Calculated properties

formula, space group, theory, result
Ca2Pt3O8, R-3m, DFT (r2SCAN), percent change of axes for 1 percent of volume (a) 0.23; percent change of axes for 1 percent of volume (c) 0.54
MgSiAsP, Cc, DFT (r2SCAN), percent change of axes for 1 percent of volume (a) 0.24; percent change of axes for 1 percent of volume (b) 0.24; percent change of axes for 1 percent of volume (c) 0.40
Bi2ZnSr, "I4/mmm, no. 139", r2SCAN+rVV10, percent change of axes for 1 percent of volume (a) 0.19; percent change of axes for 1 percent of volume (c) 0.62
SrBi2Ta2O9, I4/mmm, DFT (r2SCAN), percent change of axes for 1 percent of volume (a) 0.17; percent change of axes for 1 percent of volume (c) 0.65
tetragonal Ni2BaAs2, "I4/mmm, no. 139", DFT (r2SCAN), percent change of axes for 1 percent of volume (a) 0.28; percent change of axes for 1 percent of volume (c) 0.44
InSb2Se3, P-3m1, r2SCAN+rVV10, percent change of axes for 1 percent of volume (a) 0.04; percent change of axes for 1 percent of volume (c) 0.92
HfSr4O6, "R-3c, no. 167", DFT (r2SCAN), percent change of axes for 1 percent of volume (a) 0.39; percent change of axes for 1 percent of volume (c) 0.22
ε-InSe, "P-6m2, no. 187", r2SCAN+rVV10, percent change of axes for 1 percent of volume (a) 0.18; percent change of axes for 1 percent of volume (c) 0.63
MnLa4OSe6, "P63mc, no. 186", DFT (r2SCAN), percent change of axes for 1 percent of volume (a) 0.33; percent change of axes for 1 percent of volume (c) 0.33
GaFe3Ge2, "P6/mmm, no. 191", DFT (r2SCAN), percent change of axes for 1 percent of volume (a) 0.32; percent change of axes for 1 percent of volume (c) 0.37
La2ZrS5, Pnma, DFT (r2SCAN), percent change of axes for 1 percent of volume (a) 0.54; percent change of axes for 1 percent of volume (b) 0.05; percent change of axes for 1 percent of volume (c) 0.40
B8 BaO, -, DFT (r2SCAN), percent change of axes for 1 percent of volume (a) 0.36; percent change of axes for 1 percent of volume (c) 0.28
SrGeOSe2, "P212121, no. 19", DFT (r2SCAN), percent change of axes for 1 percent of volume (a) 0.47; percent change of axes for 1 percent of volume (b) 0.19; percent change of axes for 1 percent of volume (c) 0.34
hexagonal Gd2O3, P-3m1, DFT (r2SCAN), percent change of axes for 1 percent of volume (a) 0.21; percent change of axes for 1 percent of volume (c) 0.57
L10 FePd, P4/mmm, DFT (r2SCAN), percent change of axes for 1 percent of volume (a) 0.35; percent change of axes for 1 percent of volume (c) 0.30
Cr2CaO4, "Pnma, no. 62", r2SCAN+U, percent change of axes for 1 percent of volume (a) 0.38; percent change of axes for 1 percent of volume (b) 0.32; percent change of axes for 1 percent of volume (c) 0.29
Fe2MoB4, "Immm, no. 71", DFT (r2SCAN), percent change of axes for 1 percent of volume (a) 0.30; percent change of axes for 1 percent of volume (b) 0.35; percent change of axes for 1 percent of volume (c) 0.35
NiLa, "Cmcm, no. 63", DFT (r2SCAN), percent change of axes for 1 percent of volume (a) 0.24; percent change of axes for 1 percent of volume (b) 0.77; percent change of axes for 1 percent of volume (c) -0.01
CsNiF3, R-3m, r2SCAN+U, percent change of axes for 1 percent of volume (a) 0.38; percent change of axes for 1 percent of volume (c) 0.24
SrCaC2O6, "Pmc21, no. 26", DFT (r2SCAN), percent change of axes for 1 percent of volume (a) 0.31; percent change of axes for 1 percent of volume (b) 0.31; percent change of axes for 1 percent of volume (c) 0.38
LaAsTe, "Pnma, no. 62", r2SCAN+rVV10, percent change of axes for 1 percent of volume (a) 0.31; percent change of axes for 1 percent of volume (b) 0.31; percent change of axes for 1 percent of volume (c) 0.38
ZrAg2Cs2Te4, "C222, no. 21", r2SCAN+rVV10, percent change of axes for 1 percent of volume (a) 0.28; percent change of axes for 1 percent of volume (b) 0.45; percent change of axes for 1 percent of volume (c) 0.27
Chevrel-phase Mo3S4, -, DFT (r2SCAN), percent change of axes for 1 percent of volume (a) 0.34; percent change of axes for 1 percent of volume (c) 0.33
Ba5B3O9CN, "C2221, no. 20", DFT (r2SCAN), percent change of axes for 1 percent of volume (a) 0.23; percent change of axes for 1 percent of volume (b) 0.43; percent change of axes for 1 percent of volume (c) 0.33
LaBa2SbO6, "C2/m, no. 12", DFT (r2SCAN), percent change of axes for 1 percent of volume (a) 0.34; percent change of axes for 1 percent of volume (b) 0.36; percent change of axes for 1 percent of volume (c) 0.27
Ta4Na2O11, "R-3c, no. 167", DFT (r2SCAN), percent change of axes for 1 percent of volume (a) 0.34; percent change of axes for 1 percent of volume (c) 0.32
pre-perovskite TiPbO3, "I4/m, no. 87", DFT (r2SCAN), percent change of axes for 1 percent of volume (a) 0.48; percent change of axes for 1 percent of volume (c) 0.03
PdCa3, "Pnma, no. 62", DFT (r2SCAN), percent change of axes for 1 percent of volume (a) 0.13; percent change of axes for 1 percent of volume (b) 0.48; percent change of axes for 1 percent of volume (c) 0.39
SrIn2O4, Pnma, DFT (r2SCAN), percent change of axes for 1 percent of volume (a) 0.41; percent change of axes for 1 percent of volume (b) 0.28; percent change of axes for 1 percent of volume (c) 0.31
antimonselite (Sb2Se3), -, r2SCAN+rVV10, percent change of axes for 1 percent of volume (a) 0.61; percent change of axes for 1 percent of volume (b) 0.08; percent change of axes for 1 percent of volume (c) 0.30
BaSc2Si3O10, P21/m, DFT (r2SCAN), percent change of axes for 1 percent of volume (a) 0.31; percent change of axes for 1 percent of volume (b) 0.41; percent change of axes for 1 percent of volume (c) 0.23
AgS2O7, "P-1, no. 2", DFT (r2SCAN), percent change of axes for 1 percent of volume (a) 0.07; percent change of axes for 1 percent of volume (b) 0.54; percent change of axes for 1 percent of volume (c) 0.30